Computed values

A tin–nitrogen defect pair (Sn_Hf–N_i) in monoclinic hafnium(IV) oxide (No. 14) (q = -1, 3-coordinate O site, point group C1) was studied in RPBE at r2SCAN's lattice, where its N-O bond distance at the defect site equals 1.452 Å.